Q: What does r2SCAN+rVV10 give for KZnN in I4/mmm?
A: The shear modulus is 12 GPa and the Young's modulus is 32 GPa.

Task: estimate the HSE06 result for Mn15CuSe15I in Cm.
Answer: formation energy -1.00 eV per atom